First-principles data

aniline adsorbed on bare anatase TiO2(001), molecularly adsorbed at 0.78 per nm²; HSE06-D3//r2SCAN+rVV10 (remark: the real surface's reconstruction is left out; the surface is metastable, as it has a lower form; a bond of the surface opens); electronic adsorption energy ΔE_ads, exothermic negative -2.21 eV